DFT results

According to PET-MAD-S 1.6+D3(BJ) (machine-learned potential), Ca6LiN3Na2Se3 [C2/m, monoclinic] (+3% biaxial (100) strain at constant perpendicular cell length) has an energy relative to the unstrained cell of 15.92 meV/atom and a mean in-plane stress, positive in tension of 4.084 GPa.